DFT results

Calculations on the first transition state (TS1) along the pathway by which HCl breaks the Y–O bond of Y(OH)F(H2O)-OY(OH)2(H2O) (a cluster representing Y2O3) in water (3 further explicit waters, etchant at 1 mol/L, its parts already together, a path on which the metal first binds the new group; at this point: Y-Cl forms) with ωB97M-V/SMD//B3LYP-D4 yield a WBI of the forming Y–Cl bond of 0.15.
Calculations on a Ga atom (bonded to 1 H at 1.78 Å and 4 N at 1.97 to 2.02 Å; bonded to the added H; 4.2 Å into the GaN from the interface at the N face (000-1) of GaN) at interstitial H (charge -1; 4.9 Å into the GaN from the interface at the N face (000-1) of GaN) in a stack of Al2SiO5/GaN(0001) stack with PBEsol ΔSCF on HSE06 geometries (remark: atoms' shifts narrowly missed their lab check; one small model of the interface) yield a change in the same atom's Ga 2p binding energy on introducing the defect of -0.75 eV, an initial-state contribution to the Ga 2p core-level shift relative to the same atom without the defect of -0.71 eV and a final-state component of the Ga 2p CLS vs. the same atom in the defect-free cell of -0.04 eV.